First-principles data

MoTe2 [P-6m2], sheet, 2 layers by TASK → conduction-band effective mass 0.54 mₑ
Ba₄Sn₃TeS₁₂ [Pm, monoclinic] by r2SCAN meta-GGA (remark: doubtful) → conduction-band effective mass 0.47 mₑ
CoS₂O₆F₂ (cobalt(II) fluorosulfate) [P3̄, trigonal] by HISS → conduction-band effective mass 6.71 mₑ
ordered Ga₀.₂Al₀.₈N [Immm, orthorhombic] by DFT (PBEsol) → conduction-band effective mass 0.52 mₑ
CoTeMoO₆ [P2₁2₁2, orthorhombic], two-dimensional crystal, 1-layer-thick film by HISS (remark: not the ground state) → conduction-band effective mass 0.94 mₑ
Al₃PAs₂ [P6₃mc, hexagonal] by HSE06 hybrid DFT → conduction-band effective mass 0.35 mₑ
monoclinic GaTe [C2/m] by GLLB-SC → conduction-band effective mass 0.24 mₑ
ordered Sn₀.₂₅Ge₀.₅Si₀.₂₅Te₁.₂₅S₀.₇₅ [P1, triclinic] by r2SCAN meta-GGA → conduction-band effective mass 0.48 mₑ
WTe₂ (tungsten telluride) [P6̄m2, hexagonal], two-dimensional crystal, number of layers: 3 by rVV10 → conduction-band effective mass 0.32 mₑ
CrAlF₆ [R3̄, rhombohedral] by DFT-LDA → conduction-band effective mass 2.59 mₑ
ordered Cd₀.₄Zn₀.₆S₀.₈Se₀.₂ [Imm2, orthorhombic] by HISS → conduction-band effective mass 0.19 mₑ
Na₃Sr₂CaSb₂Bi [Amm2, orthorhombic] by HSE06 hybrid DFT → conduction-band effective mass 0.14 mₑ
Cs₂GeBr₃Cl₂I [Cm, monoclinic] by DFT-LDA → conduction-band effective mass 0.36 mₑ
Al₃B₅N₅P₃ [Cm, monoclinic], two-dimensional crystal, number of layers: 2 by r²SCAN+D3(BJ)-ATM → conduction-band effective mass 0.62 mₑ
RbAg2Cl3 [Immm] by DFT (PBEsol) → conduction-band effective mass 0.34 mₑ
Ga3SeS2 [Cm] by HSE06+D3(BJ) → conduction-band effective mass 0.20 mₑ